Computed values

At the DFT-r2SCAN level, rhombohedral La2MgZrO6 [R-3, no. 148] shows an electronic permittivity of 4.44, a lowest optical vibration at Γ of -41 cm⁻¹ and a highest vibration at Γ, with the longitudinal shift of 704 cm⁻¹.